First-principles data

Mg2Hf3GeO10 [No. 8] by GGA-PBEsol (remark: doubtful) => harmonic mean of the directional hole effective masses 1.079 mₑ
indium gallium aluminum nitride (InGaAlN3) [No. 156] by r2SCAN meta-GGA (remark: doubtful) => harmonic mean of the directional hole effective masses 0.462 mₑ
NaBe4As3 [R-3m] by r2SCAN meta-GGA => harmonic mean of the directional hole effective masses 0.337 mₑ
K2TeO4 [I4/mmm] by DFT-LDA => harmonic mean of the directional hole effective masses 2.054 mₑ
LuSbCl6 [No. 5] by PBEsol+D3(BJ) => harmonic mean of the directional hole effective masses 1.542 mₑ
Be4SO3 [No. 215] by GGA-PBEsol (remark: doubtful) => harmonic mean of the directional hole effective masses 0.671 mₑ
Au3NbSe2STe [No. 8] by MS1 => harmonic mean of the directional hole effective masses 0.390 mₑ, enthalpy of mixing ΔH_mix from the R3m end members Au3NbSe3Te and Au3NbS3Te -0.712 meV atom⁻¹
indium aluminum oxide (InAlO3) [No. 31] by HLE17 (remark: doubtful) => harmonic mean of the directional hole effective masses 3.540 mₑ
ThTl2F6 [P-62m] by GGA-PBEsol (remark: doubtful) => harmonic mean of the directional hole effective masses 1.754 mₑ
Ga2Al3P3As2 [Imm2] by mBJ => harmonic mean of the directional hole effective masses 0.367 mₑ
Ba2Ag2Bi2SeS5 [Pm] by GGA-PBEsol (remark: doubtful) => harmonic mean of the directional hole effective masses 1.575 mₑ
In4AlP4As [Imm2] by PBEsol+D3(BJ) => harmonic mean of the directional hole effective masses 0.156 mₑ